MgAl2Se4 (I-42m), +3% biaxial strain in the (001) plane; DFT-r2SCAN; strain perpendicular to the (001) plane: -2.923 %
tetragonal Sr2Fe2OSe2F2 (I4/mmm, No. 139), 8 GPa; DFT-r2SCAN (remark: without LO-TO splitting); ω_max(Γ): 515 cm⁻¹
tetragonal LaOsSi3 (I4mm, No. 107), biaxial ε∥ = -3%, (001) plane; optB88-vdW (remark: without LO-TO splitting); ω_max(Γ): 409 cm⁻¹
tetragonal Pt5Mg (P4/mmm, No. 123), keeping the Pt5Ag lattice; DFT-HSE06; electronic density of states near the Fermi level (within about 0.2 eV): 0.839 states/eV per atom
HgGePAs (I212121); PET-OMAD-S (machine-learned potential); average volume per atom: 24 Å3/atom
rhombohedral CsRb2PF6 (R3, No. 146); CAM-B3LYP; calculated bandgap: 9.0 eV
orthorhombic zinc antimony nitride (Zn2SbN3) (Cmc2_1, No. 36), keeping the Zn2PN3 lattice; DFT-PBEsol (remark: without LO-TO splitting); ω_max(Γ): 849 cm⁻¹
rhombohedral Yb2BiTe (R-3m, No. 166); SevenNet-l3i5 (machine-learned potential); enthalpy of formation: -1.1 eV atom⁻¹
rhombohedral ScPdCu3Ni (R3m, No. 160); DFT-r2SCAN; average volume per atom: 13 Å3/atom
orthorhombic TaZr3C2N2 (Cmmm, No. 65); DFT-PBEsol; enthalpy of formation: -1.4 eV atom⁻¹
cubic CaMg2La (Fm-3m, No. 225); DFT-r2SCAN; average volume per atom: 31 Å3/atom
trigonal Mg2Ga2Se5 (P-3m1, No. 164); r2SCAN+D3(BJ); enthalpy of formation: -1.0 eV atom⁻¹
monoclinic Ac4Se3STe2 (Cm, No. 8), +1% axial strain in the [010] direction; DFT-r2SCAN; elastic strain energy: 0.454 meV per atom; σ (uniaxial, tension positive): 0.416 GPa
Al3PAsSb (C222); DFT-PBEsol; lowest optical phonon frequency at Γ (imaginary shown as negative): 70.06 cm⁻¹
hexagonal Zr3Ti3Sn2P (P-62m, No. 189), keeping the Zr3Ti3Ge2P lattice; DFT-HSE06; electronic density of states near the Fermi level (within about 0.2 eV): 0.216 states/eV per atom
tetragonal ordered Nb2.5Ta0.5Ir (P-4m2, No. 115); DFT-PBEsol; elastic stiffness constant C33: 467.9 GPa; elastic stiffness constant C44: 85.42 GPa; polycrystalline Poisson's ratio ν (Hill average): 0.300; aggregate compressional wave velocity VP: 5.542 km s⁻¹; aggregate shear-wave velocity VS: 2.964 km s⁻¹; Debye temperature ΘD from the average sound velocity: 385.5 K
chalcopyrite AgGaSe2 (I-42d), +1.6% uniaxial strain along [110]; DFT-PBEsol; lowest optical phonon frequency at Γ (imaginary shown as negative): 24.20 cm⁻¹
monoclinic Ta10ZrV (C2/m, No. 12); DFT-PBEsol; electronic density of states near the Fermi level (within about 0.4 eV): 1.420 states/eV per atom; modulus of rigidity (Hill average): 59.09 GPa; Hill-averaged Young's modulus: 160.7 GPa; max. Γ phonon freq. (computed cell): 191.6 cm⁻¹; mixing enthalpy with respect to Cmmm Ta5V and Cmmm Ta5Zr: 17.17 meV per atom; polycrystalline Poisson's ratio ν (Hill average): 0.360
orthorhombic ordered Sn0.375Si0.125Ge0.5 (Pmm2, No. 25), 6 GPa; DFT (LDA); electronic density of states near the Fermi level (within about 0.2 eV): 0.068 states/eV per atom
L12 CrNi3, +1% axial strain in the [001] direction; SevenNet-l3i5 (machine-learned potential); lowest optical phonon frequency at Γ (imaginary shown as negative): 162.4 cm⁻¹
trigonal In2AlP2As (P3m1, No. 156), biaxial ε∥ = -1.5%, (0001) plane; DFT-PBEsol; calculated Eg^dir: 0.986 eV
rhombohedral Sc6WO12 (R-3, No. 148); DFT-HSE06 (remark: without LO-TO splitting); ω_max(Γ): 860 cm⁻¹
ZrPd2Zn (I4/mmm); DFT-PBEsol (remark: without LO-TO splitting); ω_max(Γ): 217 cm⁻¹
trigonal K4SeSO6 (P3m1, No. 156), biaxial ε∥ = -2%, (0001) plane; MS0; calculated bandgap: 5.0 eV